Calculated properties

Compound	Symmetry	Method	Bulk modulus [GPa]
Ta$_5$Mo$_3$ intermetallic	P2/m	r2SCAN	228
Zr$_{13}$Zn$_2$ intermetallic	P$\bar{1}$	r2SCAN	97
zinc manganese fluoride (ZnMnF$_4$)	Pnc2	r2SCAN+U	94
Mg$_3$PtAu$_2$ intermetallic	P4/mmm	r2SCAN	103